* initially bare Nb(110), after adsorbing 26.1 H per nm², 0.92 nm² cell: rev-vdW-DF2//r2SCAN+rVV10 (remark: r2SCAN+rVV10 missed its lab check on level shifts) Φ 4.56 eV, modification-induced work function change, ΔΦ -0.16 eV